When B4C (R-3m) is measured, the bulk modulus is 234.9 GPa (ceramic, 298 K, ultrasonic). Within vdW-DF-cx, rhombohedral boron carbide is found to have a bulk modulus K of 227 GPa.
layered LiVO2 (space group R-3m) was studied in rVV10, where its atomic volume equals 8.9 A^3/atom.
magnesium tetraboride (MgB4) (space group No. 62) was studied in DFT-LDA, where its calculated band gap equals 0.35 eV.
Measurements on RuP4 (P-1) find a band gap of 0.64 eV (h, triclinic, powder, 400 to 550 K, thermal gap, twice the resistivity activation energy, resistivity vs temperature). beta-RuP4 (space group P-1) was studied in RPBE, where its calculated minimum direct band gap equals 1.26 eV.
bismuth copper oxyselenide (BiCuOSe) (space group No. 129) was studied in r²SCAN, where its E_f equals -0.72 eV/atom.
D019 lanthanum trialuminide was studied in GGA-PBE, where its atomic volume equals 22.4 A^3/atom.
Within PBE0, K2AgVS4 (space group No. 70) is found to have an E_f of -1.07 eV/atom.
When MoC (hexagonal) is measured, the Poisson's ratio is 0.204. Within r²SCAN, γ'-molybdenum monocarbide (space group No. 194) is found to have a shear modulus (isotropic average) of 141 GPa, a Young's modulus (isotropic average) of 372 GPa, a polycrystalline Poisson's ratio ν of 0.322, a second-order elastic constant C11 of 537 GPa, a second-order elastic constant C12 of 166 GPa and a second-order elastic constant C13 of 315 GPa.